## single iron atom on the (100) face of silver
r²SCAN+rVV10 results
place-exchange energy with a surface atom: -0.315 eV

## a single Ge adatom on Mo(100)
DFT-PBEsol results
place-exchange energy with a surface atom: 1.077 eV

## a single Ag adatom on Fe(100)
RPBE results
place-exchange energy with a surface atom: 0.636 eV

## single manganese atom on the (110) face of aluminum
r²SCAN+rVV10 results
remark: the adatom is metastable, as it's lower once it enters or rearranges the surface
place-exchange energy with a surface atom: -0.517 eV

## single osmium atom on the (100) face of iridium
r²SCAN+rVV10 results
place-exchange energy with a surface atom: -0.206 eV

## lone W adatom on the Ge-alloyed Ru(0001) surface, with Ge in 25% of top-layer sites
DFT-PBEsol results
remark: the added element's arrangement is assumed
place-exchange energy with a surface atom: -2.363 eV

## single tantalum atom on the (100) face of nickel
RPBE results
place-exchange energy with a surface atom: -1.067 eV